La3Ir3Ga (Cmcm) was studied in r2SCAN meta-GGA, where its interband contribution to ε$_2$ at 3 eV equals 16 and its interband contribution to ε$_2$ at 5 eV equals 8.6.
Within r2SCAN meta-GGA, Sn$_3$InIr$_2$Sr$_2$ (Cm) is found to have an interband contribution to ε$_2$ at 3 eV of 11 and an interband contribution to ε$_2$ at 5 eV of 6.8.
RuKP (P4/nmm) was studied in r2SCAN+rVV10, where its interband contribution to ε$_2$ at 0.5 eV equals 10, its interband contribution to ε$_2$ at 0.75 eV equals 15, its interband contribution to ε$_2$ at 1 eV equals 9.9, its interband contribution to ε$_2$ at 1.25 eV equals 5.8, its interband contribution to ε$_2$ at 1.5 eV equals 5.1 and its interband contribution to ε$_2$ at 2 eV equals 8.1.
Ru$_4$Nb$_3$Sc (Pmmm) was studied in r2SCAN meta-GGA, where its interband contribution to ε$_2$ at 3 eV equals 28 and its interband contribution to ε$_2$ at 5 eV equals 16.
Within r2SCAN meta-GGA, InZn$_2$Pt$_9$ (P4/mmm) is found to have an interband contribution to ε$_2$ at 0.5 eV of 38, an interband contribution to ε$_2$ at 0.75 eV of 30, an interband contribution to ε$_2$ at 1 eV of 33, an interband contribution to ε$_2$ at 1.25 eV of 30, an interband contribution to ε$_2$ at 1.5 eV of 29 and an interband contribution to ε$_2$ at 2 eV of 37.
Within r2SCAN meta-GGA, MgTaPt6 (P4/mmm) is found to have an interband contribution to ε$_2$ at 3 eV of 24 and an interband contribution to ε$_2$ at 5 eV of 8.0.
RhMoV$_6$ (Cmmm) was studied in r2SCAN meta-GGA, where its interband contribution to ε$_2$ at 0.5 eV equals 106, its interband contribution to ε$_2$ at 0.75 eV equals 73, its interband contribution to ε$_2$ at 1 eV equals 56, its interband contribution to ε$_2$ at 1.25 eV equals 50, its interband contribution to ε$_2$ at 1.5 eV equals 41 and its interband contribution to ε$_2$ at 2 eV equals 28.
SnScLa (P4/nmm) was studied in r2SCAN meta-GGA, where its interband contribution to ε$_2$ at 3 eV equals 12 and its interband contribution to ε$_2$ at 5 eV equals 7.8.
Within r2SCAN meta-GGA, HfCuAl5 (P4/mmm) is found to have an interband contribution to ε$_2$ at 3 eV of 21 and an interband contribution to ε$_2$ at 5 eV of 8.4.
NbV2Rh3 (P4/mmm) was studied in r2SCAN meta-GGA, where its interband contribution to ε$_2$ at 3 eV equals 23 and its interband contribution to ε$_2$ at 5 eV equals 10.
Within r2SCAN meta-GGA, Y3MgZn2 (P4/mmm) is found to have an interband contribution to ε$_2$ at 0.5 eV of 52, an interband contribution to ε$_2$ at 0.75 eV of 29, an interband contribution to ε$_2$ at 1 eV of 25, an interband contribution to ε$_2$ at 1.25 eV of 24, an interband contribution to ε$_2$ at 1.5 eV of 24 and an interband contribution to ε$_2$ at 2 eV of 18.
Within r2SCAN meta-GGA, Zr$_2$SiAs$_3$ (P$\bar{4}$m2) is found to have an interband contribution to ε$_2$ at 3 eV of 20 and an interband contribution to ε$_2$ at 5 eV of 15.
Within r2SCAN meta-GGA, NiIrSn2 (P-3m1) is found to have an interband contribution to ε$_2$ at 0.5 eV of 15, an interband contribution to ε$_2$ at 0.75 eV of 11, an interband contribution to ε$_2$ at 1 eV of 25, an interband contribution to ε$_2$ at 1.25 eV of 22, an interband contribution to ε$_2$ at 1.5 eV of 19 and an interband contribution to ε$_2$ at 2 eV of 13.
Within r2SCAN meta-GGA, IrCaGe$_2$ (Immm) is found to have an interband contribution to ε$_2$ at 3 eV of 9.4 and an interband contribution to ε$_2$ at 5 eV of 9.0.
Ga$_2$RhLa$_8$ (C2/m) was studied in r2SCAN meta-GGA, where its interband contribution to ε$_2$ at 3 eV equals 14 and its interband contribution to ε$_2$ at 5 eV equals 5.0.
BiZr$_5$P$_2$ (I4/mcm) was studied in r2SCAN meta-GGA, where its interband contribution to ε$_2$ at 0.5 eV equals 52, its interband contribution to ε$_2$ at 0.75 eV equals 47, its interband contribution to ε$_2$ at 1 eV equals 45, its interband contribution to ε$_2$ at 1.25 eV equals 33, its interband contribution to ε$_2$ at 1.5 eV equals 25 and its interband contribution to ε$_2$ at 2 eV equals 16.